DFT results

CoOs3 [Pmmm] by r2SCAN meta-GGA => cell volume per atom 13.7 Å^3/atom
LuLi3P2 [P-3m1] by r2SCAN meta-GGA => net magnetic moment μ 0.00 μ_B/atom
ZnSrB2O5 [C2] by r2SCAN meta-GGA => net magnetic moment μ 0.00 μ_B/atom
PdLa2Se3 [Pnma] by HSE06 hybrid DFT => calculated direct band gap 0.77 eV
Sn2La [Cmmm] by r2SCAN meta-GGA => calculated energy band gap 0.00 eV
Co4Nb9Ge [I4/mcm] by r2SCAN meta-GGA (remark: the magnetic order is undecided) => net magnetic moment μ 0.00 μ_B/atom
Ti5Nb3 [P4/mmm] by DFT (PBEsol) => theoretical density 6.40 g/cm^3, energy above the lowest-energy combination of other phases 75 meV atom⁻¹, Fermi-level density of states 1.71 per eV per atom
Hf2Sb3Te [Pnnm] by r2SCAN+rVV10, from the optical spectrum => ħω_p (Drude) 2.11 eV
Mg3SeS2 [P-3m1], temperature: 600, bands: hse06, carriers: holes, doping: 19 by r2SCAN's bands fitted to HSE06's (without spin-orbit coupling) => E_g (HSE06) of the input bands 2.94 eV
Y4Ni2GaGe4 [C2/m], (20-1) surface, no spin by r2SCAN meta-GGA => workfunction 3.88 eV
RbN3 (rubidium azide) [P4/mmm] by r2SCANh => electronic dielectric constant 2.35, lowest zone-center optical phonon frequency 94 cm⁻¹, wavenumber of the highest vibrational mode at the Brillouin zone center with TO–LO splitting 2256 cm⁻¹
Fe4P3O12 [Cc], temperature: 300 by Boltzmann equation in PET-OMat, on a structure that the potential relaxed and DFT didn't (remark: without scattering by spins) => MLIP-based phonon thermal conductivity in the b direction at 300 K from Boltzmann transport theory 1.59 W/m·K, lattice contribution to the c-axis thermal conductivity at 300 K from Boltzmann transport theory with a machine learning potential (MLP) 2.14 W/m·K
ordered Mg0.2Zn0.8O [Cmc21] by r2SCANh => calculated energy band gap 2.65 eV [lab value: Mg0.2Zn0.8O (alloy, wurtzite, P63mc): optical gap = 3.75 eV (film, 300 K, nominal composition, Mg fraction 0.1725 by EDX, Tauc plot of absorption)]
Hf3B4 [Immm] by r2SCAN meta-GGA => theoretical density 11.83 g/cm^3, energy above the lowest-energy combination of other phases 10 meV atom⁻¹, Fermi-level density of states 0.24 per eV per atom
Zr3NbC [C2/m], (010) surface by r2SCAN meta-GGA => surface energy σ 1.82 J m⁻²
Fe3ZrGe2 (001) [Pmmn] by r2SCAN meta-GGA => surface energy σ 1.95 J m⁻²
Y2CTe [P63/mmc], temperature: 300 by Boltzmann equation in the hybrid HSE06 => avg. phonon linewidth/frequency (300 K, BTE, HSE06) 2.44 %, coherence fraction κ_C/κ_L at 300 K (HSE06, BTE) 3.50 %
Al2MgGeN4 [Pmn21] by Meep, on r2SCAN with the gap of HSE06 => metalens zone efficiency at 365 nm 67 %
Th2O(PO4)2 (dithorium oxide phosphate) [Cmce] by AMSET (on r2SCAN's bands) => electron mobility in the photodiode 0.8 cm²/(V s), photodiode hole mobility μ_h 2.1 cm²/(V s)
α-Bi2O3 [P21/c] by r2SCAN+rVV10, quasi-harmonic to first order => r²SCAN orientation-averaged coefficient of linear thermal expansion at 300 K 9.5 10⁻⁶/K, linear thermal expansivity α averaged from 300 K to 1000 K using the r2SCAN meta-GGA 9.8 10⁻⁶/K, Grüneisen γ (300 K, r²SCAN) 0.81, (∂P/∂T)_V at 300 K (r2SCAN) 1.77 MPa/K [lab value: linear thermal expansion coefficient = 14 10⁻⁶/K (α, 298 to 1003 K, mean over a temperature range)]
Pd3Se8 (10-11) [R-3] by r2SCAN meta-GGA => surface energy σ 0.27 J m⁻²
AlHf2Si2 [Immm] by r2SCAN meta-GGA => net magnetic moment μ 0.00 μ_B/atom
orthorhombic zinc silicon nitride [Pna21] by HSE06 hybrid DFT (remark: without LO-TO splitting) => highest optical phonon frequency at Γ 959 cm⁻¹
thortveitite-type indium disilicate, temperature: 300 by HSE06 hybrid DFT => c-axis κ_l at T = 300 K obtained by solving the BTE at the HSE06 level 10.36 W/m·K